First-principles data

According to rev-vdW-DF2, SiH$_{3}$SiH$_{2}$ on Ru(10$\bar{1}$1) (remark: some starts fell apart, so it may be short-lived) has a q$_{Bader}$(ads) of 0.19 e, a Δφ on adsorption at 0.93 nm² per adsorbate of -0.42 eV and a highest-frequency harmonic mode of the adsorbate of 2171 1/cm.